r2SCAN+rVV10 gives BiInS2 in R3m a vacuum level shift ΔE_vac across the layer of 0.92 eV, a single-layer thickness (outermost atoms, center to center) of 5.04 Å, a layer strain upon isolation from the bulk of -1.1 %, a layer-to-layer distance in the crystal of 7.71 Å and a shortest interatomic distance between layers of 3.50 Å.
r2SCAN+rVV10 predicts that BiScS2 in P3m1 has a vacuum level shift ΔE_vac across the layer of 3.61 eV, a single-layer thickness (outermost atoms, center to center) of 5.33 Å, a layer strain upon isolation from the bulk of 1.1 %, a layer-to-layer distance in the crystal of 8.24 Å and a shortest interatomic distance between layers of 3.46 Å.
r2SCAN+rVV10 predicts that Zn2In2Se5 in R3m has a vacuum level shift ΔE_vac across the layer of 3.36 eV, a single-layer thickness (outermost atoms, center to center) of 13.34 Å, a layer strain upon isolation from the bulk of -0.2 %, a layer-to-layer distance in the crystal of 16.06 Å and a shortest interatomic distance between layers of 3.54 Å.
r2SCAN+rVV10 gives Hf2Se3S3 in Pm a vacuum level shift ΔE_vac across the layer of 0.12 eV, a single-layer thickness (outermost atoms, center to center) of 6.20 Å, a layer strain upon isolation from the bulk of 0.0 %, a layer-to-layer distance in the crystal of 9.22 Å and a shortest interatomic distance between layers of 3.66 Å.
r2SCAN+rVV10 predicts that zinc indium sulfide in P6_3mc has a vacuum level shift ΔE_vac across the layer of 2.68 eV, a single-layer thickness (outermost atoms, center to center) of 9.44 Å, a layer strain upon isolation from the bulk of 0.0 %, a layer-to-layer distance in the crystal of 12.23 Å and a shortest interatomic distance between layers of 3.38 Å.